DFT results

Hf10VSnSb4 (C2), Bi-for-Sb substitution, 1 in 8 / DFT (r2SCAN) / energy of substitution: 1.00 eV